Computed values

Task: estimate the r2SCAN with semicore states result for a Zn atom (bonded to 4 O at 1.92 to 2.06 Å) in amorphous multicomponent oxide with In, Ga and Zn cations in a mole ratio of 1:1:4 (defect-free, quenched sample 4) (remark: such values missed their lab check; a learned potential made the glass).
Answer: ⁶⁷Zn NMR quadrupolar coupling parameter C_Q -20.3 MHz

Task: estimate the LAK on r2SCAN geometries result for a Zn atom (bonded to 4 O; 4.00 Å from the defect) at interstitial H (charge -1; as H on metal; nearest metals Zn at 1.6 Å, In at 2.0 Å, Zn at 3.2 Å, Zn at 3.3 Å and In at 3.7 Å) in amorphous InGaZnO4 of low density (5.53 g/cm³) (remark: such values missed their lab check; a learned potential made the glass; usually not the lowest form at this charge).
Answer: ⁶⁷Zn NMR quadrupolar coupling parameter C_Q -10.5 MHz

Q: What does HSE06 on r2SCAN geometries give for a Zn atom (bonded to 4 O; 3.77 Å from the defect) at an O vacancy holding two H (charge +2; as one H on metal and a hydroxyl; the missing O was bonded to 2 In and 2 Zn; nearest metals In at 2.0 Å, Zn at 2.5 Å, In at 2.8 Å, Zn at 3.1 Å and Zn at 3.5 Å) in amorphous multicomponent oxide with In, Ga and Zn cations in a mole ratio of 1:1:2 (remark: such values missed their lab check; a learned potential made the glass)?
A: The ⁶⁷Zn NMR quadrupolar coupling parameter C_Q is -19.3 MHz.

Task: estimate the r2SCAN with semicore states result for a Zn atom (bonded to 4 O at 1.98 to 2.08 Å) in amorphous multicomponent oxide with In, Ga and Zn cations in a mole ratio of 1:3:6 (defect-free, quenched sample 3) (remark: such values missed their lab check; a learned potential made the glass).
Answer: ⁶⁷Zn NMR quadrupolar coupling parameter C_Q -19.5 MHz

Q: What does HSE06 on r2SCAN geometries give for a Zn atom (bonded to 4 O at 1.90 to 2.39 Å) in amorphous multicomponent oxide with In, Ga and Zn cations in a mole ratio of 4:1:1 (defect-free, quenched sample 1) (remark: such values missed their lab check; a learned potential made the glass)?
A: The ⁶⁷Zn NMR quadrupolar coupling parameter C_Q is 33.5 MHz.

Q: What does LAK on r2SCAN geometries give for a Zn atom (bonded to 4 O; 3.31 Å from the defect) at an O vacancy (charge 0; the missing O was bonded to 2 In and 2 Zn; nearest metals In at 1.4 Å, Zn at 2.1 Å, In at 2.7 Å, Zn at 3.2 Å and Zn at 3.3 Å) in amorphous In-Zn-O with In:Zn = 1:3 (remark: such values missed their lab check; a learned potential made the glass; includes a lasting rearrangement of the glass; the sign means little, as η is near 1)?
A: The ⁶⁷Zn NMR quadrupolar coupling parameter C_Q is -16.3 MHz.

Task: estimate the r²SCAN result for a Zn atom (bonded to 4 O; 2.45 Å from the defect) at an O vacancy (charge +2; the missing O was bonded to 3 In and 1 Zn; nearest metals In at 2.4 Å, Zn at 2.5 Å, In at 2.6 Å, In at 2.6 Å and In at 3.4 Å) in amorphous multicomponent oxide with In, Ga and Zn cations in a mole ratio of 2:1:1 (remark: such values missed their lab check; a learned potential made the glass).
Answer: ⁶⁷Zn NMR quadrupolar coupling parameter C_Q 20.7 MHz and asymmetry η_Q of the quadrupole coupling tensor 0.81

Task: estimate the HSE06 on r2SCAN geometries result for a Zn atom (bonded to 5 O at 1.98 to 2.11 Å) in amorphous multicomponent oxide with In, Ga and Zn cations in a mole ratio of 3:1:1 (defect-free, quenched sample 2) (remark: such values missed their lab check; a learned potential made the glass).
Answer: ⁶⁷Zn NMR quadrupolar coupling parameter C_Q 16.8 MHz

Task: estimate the r2SCAN with semicore states result for a Zn atom (bonded to 4 O at 1.91 to 2.07 Å) in amorphous Ga-Zn oxide (Ga:Zn = 1:2) (defect-free, quenched sample 2) (remark: such values missed their lab check; a learned potential made the glass).
Answer: ⁶⁷Zn NMR quadrupolar coupling parameter C_Q -20.5 MHz

Q: What does LAK on r2SCAN geometries give for a Zn atom (bonded to 4 O; 3.00 Å from the defect) at an O vacancy (charge 0; the missing O was bonded to 1 In and 3 Zn; nearest metals In at 1.5 Å, Zn at 1.8 Å, Zn at 1.9 Å, Zn at 2.6 Å and Zn at 3.0 Å) in amorphous multicomponent oxide with In, Ga and Zn cations in a mole ratio of 5:1:6 (remark: such values missed their lab check; a learned potential made the glass)?
A: The ⁶⁷Zn NMR quadrupolar coupling parameter C_Q is 14.1 MHz.

Task: estimate the LAK on r2SCAN geometries result for a Zn atom (bonded to 4 O; 3.51 Å from the defect) at an O vacancy (charge +2; the missing O was bonded to 1 Ga and 3 Zn; nearest metals Zn at 2.3 Å, Zn at 2.4 Å, Ga at 2.7 Å, Zn at 2.7 Å and Zn at 3.2 Å) in amorphous Ga-Zn-O with Ga:Zn = 1:5 (remark: such values missed their lab check; a learned potential made the glass).
Answer: ⁶⁷Zn NMR quadrupolar coupling parameter C_Q 11.9 MHz

Q: What does r²SCAN give for a Zn atom (bonded to 4 O; 3.53 Å from the defect) at an O vacancy holding two H (charge 0; as two H on metals; the missing O was bonded to 1 In and 3 Zn; nearest metals Zn at 2.0 Å, Zn at 2.1 Å, In at 2.4 Å, Zn at 2.6 Å and Zn at 2.6 Å) in amorphous In-Zn-O with In:Zn = 1:5 (remark: such values missed their lab check; a learned potential made the glass)?
A: The ⁶⁷Zn NMR quadrupolar coupling parameter C_Q is 13.2 MHz and the asymmetry η_Q of the quadrupole coupling tensor is 0.55.